Formula	Symmetry	System	Method	Result	observed
MgO	-	-	HSE06 hybrid DFT	computed band gap 6.7 eV	band gap 7.8 eV (direct)
Li2BaMg2GeTe2	R-3m	(0001) surface	r2SCAN+rVV10	surface energy 0.5 J/m²	-
LiNi2H3	I4/mmm, #139	-	r2SCAN meta-GGA	bulk modulus 130 GPa	-
Hf5Co2Ni10	Imm2, #44	-	r2SCAN meta-GGA	formation energy -0.3 eV per atom	-